Calculated properties

| Formula | Symmetry | Functional | Remark | ΔH_mix relative to Ag2Tl2S3Se (C2) and Ag2Tl2S3Te (C2) [meV per atom] |
|---|---|---|---|---|
| Ag4Tl4S6TeSe | P1, #1 | MS1 | doubtful: it includes the strain energy of another functional's geometry | 1.288 |